{"formula": "germanium (dopant: gallium, concentration: 10^17.9 atoms/cm³, growth temperature: 750 °C)", "xc": "VASP (PBEsol)", "remark": "in holes, at the solubility limit", "log10 of the doping limit per cm³": 20.87}
{"formula": "niobium-doped WSe2 with a dopant concentration of 10^17.1 cm⁻³, annealed at 425 °C after growth at 1000 °C, an anion share of 0.3 and a hydrogen partial pressure of 10^−3.5 bar", "xc": "Our DFT code (r²SCAN)", "remark": "in holes, at the solubility limit", "log10 of the doping limit per cm³": 21.02}
{"formula": "CuAlO2–CuGaO2 alloy (50% CuGaO2) doped with Mg to 10^20.7 cm⁻³, grown at 700 °C, anion share 0.6, copper share 1 and a hydrogen partial pressure of 10^−2 bar, with a post-growth anneal at 600 °C", "xc": "Our DFT code (r²SCAN)", "remark": "hydrogen from H2 or its compound with the anion, whichever gives it the lower chemical potential; in holes, at the solubility limit", "log10 of the doping limit per cm³": 20.98}
{"formula": "4H polytype of SiC containing 10^17 Al dopant atoms/cm³ after growth at 2175 °C with anion share 1", "xc": "VASP (PBEsol with hybrid band edges)", "remark": "in holes, at the solubility limit", "log10 of the doping limit per cm³": 17.98}
{"formula": "MoTe2 grown at 650 °C (anion share 0.3) with Sb at a doping level of 10^18.4 cm⁻³", "xc": "VASP (PBEsol)", "remark": "in holes, at the solubility limit", "log10 of the doping limit per cm³": 18.45}
{"formula": "GaAs grown at 900 °C (anion share 0.4) with Be at a doping level of 10^20 cm⁻³", "xc": "VASP (PBEsol with hybrid band edges)", "remark": "in holes, at the solubility limit", "log10 of the doping limit per cm³": 19.99}
{"formula": "SnSe grown at 700 °C (anion share 0.7) with Na at a doping level of 10^20.42 cm⁻³", "xc": "Our DFT code (r²SCAN)", "remark": "in holes, at the solubility limit", "log10 of the doping limit per cm³": 20.64}
{"formula": "P/Cl co-doped ZnTe (P: 10^18.3 cm⁻³, Cl: 10^17 cm⁻³, growth temperature: 625 °C, anion share: 0.8)", "xc": "VASP (PBEsol with hybrid band edges)", "remark": "in holes, at the solubility limit", "log10 of the doping limit per cm³": 17.57}
{"formula": "GaAs grown at 695 °C (anion share 0.9) with Zn at a doping level of 10^19.8 cm⁻³", "xc": "Our DFT code (r²SCAN)", "remark": "in holes, at the solubility limit", "log10 of the doping limit per cm³": 20.25}
{"formula": "solid solution of 35 mol% SnS in SnSe, Na-doped at a level of 10^17 cm⁻³, after growth at 480 °C with anion share 1", "xc": "VASP (PBEsol with hybrid band edges)", "remark": "in holes, at the solubility limit", "log10 of the doping limit per cm³": 20.07}
{"formula": "As/Cl co-doped CdTe (As: 10^17.3 cm⁻³, Cl: 10^16.8 cm⁻³, growth temperature: 400 °C, anion share: 0.2)", "xc": "HSE (33% exact exchange) defect energies in mass action", "remark": "in holes, at the solubility limit", "log10 of the doping limit per cm³": 16.78}
{"formula": "germanium (dopant: aluminum, concentration: 10^18 atoms/cm³, growth temperature: 400 °C)", "xc": "VASP (PBEsol with hybrid band edges)", "remark": "in holes, at the solubility limit", "log10 of the doping limit per cm³": 19.70}
{"formula": "GaSb grown at 700 °C (anion share 0.8) with Zn at a doping level of 10^20.25 cm⁻³", "xc": "VASP (PBEsol with hybrid band edges)", "remark": "in holes, at the solubility limit", "log10 of the doping limit per cm³": 20.43}
{"formula": "tantalum-doped WS2 with a dopant concentration of 10^20.6 cm⁻³, annealed at 425 °C after growth at 1000 °C, an anion share of 0.75 and a hydrogen partial pressure of 10^−3.5 bar", "xc": "Our DFT code (r²SCAN)", "remark": "hydrogen from H2 or its compound with the anion, whichever gives it the lower chemical potential; in holes, at the solubility limit", "log10 of the doping limit per cm³": 20.76}
{"formula": "SnS grown at 650 °C (anion share 1) with Na at a doping level of 10^18.3 cm⁻³", "xc": "VASP (PBEsol with hybrid band edges)", "remark": "in holes, at the solubility limit", "log10 of the doping limit per cm³": 20.48}
{"formula": "ZnSe grown at 600 °C (anion share 1) with Li at a doping level of 10^19 cm⁻³", "xc": "VASP (PBEsol)", "remark": "in holes, at the solubility limit", "log10 of the doping limit per cm³": 19.48}
{"formula": "germanium (dopant: zinc, concentration: 10^15.4 atoms/cm³, growth temperature: 700 °C)", "xc": "VASP (PBEsol)", "remark": "in holes, at the solubility limit", "log10 of the doping limit per cm³": 19.89}
{"formula": "InAs with 47% GaAs, doped with 10^18.17 cm⁻³ Zn, grown at 600 °C with anion share 0.6 and 10^−1 bar of hydrogen, annealed at 400 °C", "xc": "VASP (PBEsol with hybrid band edges)", "remark": "in holes, at the solubility limit", "log10 of the doping limit per cm³": 19.46}
{"formula": "CdTe with 8% MgTe, doped with 10^17 cm⁻³ Li, grown at 750 °C with anion share 1", "xc": "VASP (PBEsol)", "remark": "in holes, at the solubility limit", "log10 of the doping limit per cm³": 19.82}
{"formula": "InP grown at 850 °C (anion share 0.7) with Mg at a doping level of 10^15.4 cm⁻³", "xc": "VASP (PBEsol with hybrid band edges)", "remark": "in holes, at the solubility limit", "log10 of the doping limit per cm³": 17.84}
{"formula": "SnS–SnSe alloy (10% SnSe) doped with N to 10^18.55 cm⁻³, grown at 400 °C, anion share 1 and a hydrogen partial pressure of 10^−1.5 bar, with a post-growth anneal at 400 °C", "xc": "Our DFT code (r²SCAN)", "remark": "hydrogen from H2 or its compound with the anion, whichever gives it the lower chemical potential; in holes, at the solubility limit", "log10 of the doping limit per cm³": 19.78}
{"formula": "MoSe2 grown at 1100 °C (anion share 0.7) with Nb at a doping level of 10^18.5 cm⁻³", "xc": "VASP (PBEsol with hybrid band edges)", "remark": "in holes, at the solubility limit", "log10 of the doping limit per cm³": 20.77}
{"formula": "B-doped diamond (C) with a dopant concentration of 10^19 cm⁻³, annealed at 600 °C after growth at 1700 °C and a hydrogen pressure of 10^−1 bar", "xc": "VASP (PBEsol)", "remark": "hydrogen from H2 or its compound with the anion, whichever gives it the lower chemical potential; in holes, at the solubility limit", "log10 of the doping limit per cm³": 20.32}